Simulation summary

At the N12-SX level, a Pb-on-Al substitution in sodalite-type Cd4Al6O12Te (1 out of 12) shows a calculated largest spacing between adjacent energy levels near the Fermi level of 1.576 eV, a calculated highest occupied to lowest unoccupied eigenvalue gap of 1.012 eV, a net spin magnetic moment per cell of 1 Bohr magnetons and a highest spin magnetic moment among all atomic sites of 0.192 Bohr magnetons. At the PBEsol level, the (100) surface of CsGaH4 (Pnma) (14.8 Å film) shows an EA of 1.65 eV. At the PBEsol+D3(BJ) level, the (100) surface of BaSe2S (P-421m) (3.5 Å film) shows an ionization energy of 4.16 eV. According to rVV10, a neutral vacant Sb site (site 1 of 2) in trigonal MgSb4Te7 (P-3m1) (48-atom host supercell, chemical potentials taken from the elemental phases) has a formation energy of 1.81 eV. According to PET-OMAD-S (machine-learned potential), orthorhombic ordered YSn1.5Si0.5 (C2221) has a formation energy of -0.43 eV atom⁻¹. At the HSE06 level, tetragonal Sr2Ca (110) (I4/mmm) (5.8 Å slab) (remark: doubtful: it includes the strain energy of another functional's geometry) shows a surface energy σ of 0.36 J/m^2. At the vdW-DF3-opt2 level, tetragonal SrAgCuSi2 (I-4m2) shows an electronic DOS in a window of about ±0.4 eV centered on the Fermi energy of 0.325 states/eV per atom. According to r²SCAN, orthorhombic BaIrP (110) (Cmce) (9.1 Å slab) (remark: doubtful) has a WF of 2.85 eV. At the r²SCAN level, a B-on-Si substitution (next to 4 Si) in orthorhombic GeSi2 (Pmna) (1 out of 16) shows an a-axis length of 3.845 angstrom, a b lattice parameter of 11.50 angstrom, a lattice parameter c of 5.467 angstrom, a doped-site bond distance d_avg, averaged over the 4 nearest neighbours of 2.084 angstrom and a change in average atomic volume of -3.722 %. At the LDA level, a neutral Ga vacancy in MgLaCuGa (F-43m) (32-atom cell) shows an electronic DOS in a window of about ±0.4 eV centered on the Fermi energy of 0.456 states/eV per atom. At the r²SCAN level, the (100) surface of Hf2Ni2Sn (P42/mnm) (10.5 Å film) shows a WF of 3.80 eV. According to PET-MAD-S 1.6 (machine-learned potential), tetragonal ordered In0.2Al0.8Sb (100) (I-4m2) (6.6 Å slab) has a surface energy σ of 0.63 J/m^2.